- clean surface of InGaZnO4 in the amorphous phase, Si atom (bonded to 4 F, and to 2 O of the surface) of intact adsorbed SiF4, adsorbed at an areal density of 0.86/nm²: r2SCAN on r2SCAN+rVV10 geometries (remark: one small patch, and a learned potential made the glass) Bader charge of Si (ground state) 3.28 e, Bader charge of Si (with the core hole, counting its charge) 3.47 e, adsorbate's gain of Bader electrons with the core hole (which overstates the charge transfer) 0.44